First-principles data

BaB2O4 (No. 5), window: 550 1000 by r²SCAN+rVV10 → ν of the strongest IR band within 550–1000 cm⁻¹ 695 cm^-1, IR intensity of the strongest mode between 550 and 1000 cm⁻¹ 218 km/mol per formula unit, integrated infrared intensity per unit volume over the 550–1000 cm⁻¹ region 5.95 km/mol per Å³, frequency of the highest optical mode at q = 0 neglecting LO–TO splitting 1465 cm^-1